{"compound": "cubic Al4Sb3As", "space_group": "P-43m", "system": "point defect Ge_As, an ordered alloy, with the pure elements as reservoirs", "method": "HSE06 hybrid DFT", "remark": "not checked against measurements", "formation energy with Fermi level in mid gap [eV]": 1.30, "most stable charge with Fermi level in mid gap [e]": -1, "formation energy with Fermi level at valence band top (charge -1) [eV]": 2.02}
{"compound": "zinc-blende gallium(III) antimonide", "system": "point defect Sr_Ga, with the pure elements as reservoirs", "method": "rev-vdW-DF2 with HSE06 band edges", "remark": "an unsure finite-size correction; not converged with the cell's size; not checked against measurements", "formation energy with Fermi level in mid gap [eV]": 0.43, "most stable charge with Fermi level in mid gap [e]": -1}
{"compound": "tetragonal zirconium(IV) silicate", "space_group": "I4_1/amd", "system": "point defect N_O, with the pure elements as reservoirs", "method": "HSE06 hybrid DFT", "remark": "not checked against measurements", "formation energy with Fermi level in mid gap [eV]": 4.61, "most stable charge with Fermi level in mid gap [e]": -1, "formation energy with Fermi level at valence band top (charge +4) [eV]": -1.08, "formation energy with Fermi level at valence band top (charge 0) [eV]": 5.36, "formation energy with Fermi level at valence band top (charge -1) [eV]": 7.84}
{"compound": "monoclinic Al7BN8", "space_group": "Cm", "system": "point defect Gd_Al, an ordered alloy, on the 4b site with 4 N neighbours at a mean 1.90 Å, with the pure elements as reservoirs", "method": "r²SCAN with HSE06 band edges", "remark": "not converged with the cell's size; the guest's 4f shell is frozen; not checked against measurements", "formation energy with Fermi level in mid gap [eV]": 1.90, "most stable charge with Fermi level in mid gap [e]": 0.00}